{"formula": "unsupported (001) nanosheet comprising 6 cationic layers of t-Hf0.5Zr0.5O2 (P42/nmc)", "case": "indices based on a 3.6 × 3.6 × 5.2 Å unit cell, layered Hf/Zr ordering, 2 adsorbed H2O per face, 26 Å² surface cell", "xc": "r²SCAN on r²SCAN+rVV10 geometries", "remark": "the same calculation in r2SCAN+rVV10 missed its lab check; the bare film is only metastable; it may have no barrier to the lower form; only metastable", "ΔE per adsorbed H2O with respect to the clean film (negative when adsorption is favored) [eV]": -1.286}
{"formula": "CdF2(111)", "case": "reaction Cd* + 2 F* + 2 CO(g) → Cd vacancy + CdF2(CO)2(g) at a top Cd atom (originally bonded to 7 F), 1.50 nm² cell", "xc": "ωB97M-V//r²SCAN+rVV10", "remark": "not checked against measurements", "overall reaction energy per atom removed [eV]": 4.34}
{"formula": "amorphous indium-zinc oxide (1:2 In:Zn)", "case": "Zn atom (with a share of the trapped electrons; neighbours O at 1.87, 1.89 and 1.89 Å; nearest metal Zn at 2.91 Å; 2.4 Å from the defect) at an O vacancy (charge 0; the missing O was bonded to 2 In and 2 Zn; nearest metals In at 1.5 Å, Zn at 1.9 Å, Zn at 2.4 Å, In at 2.5 Å and Zn at 2.9 Å)", "xc": "DFT-r2SCAN", "remark": "not checked against measurements; a learned potential made the glass; includes a lasting rearrangement of the glass; with the core hole its sign may differ", "ΔEB(Zn 1s, initial state) with respect to the pristine-film Zn average [eV]": 0.51, "initial-state chemical shift of the Zn 1s XPS binding energy from the same atom's defect-free value [eV]": 0.73}
{"formula": "one Li atom on free-standing pristine monolayer 1H-WSe2, at 2% biaxial tension", "xc": "rev-vdW-DF2 on r²SCAN+rVV10 geometries", "remark": "not checked against measurements", "through-sheet diffusion barrier from where the atom lands [eV]": 2.79}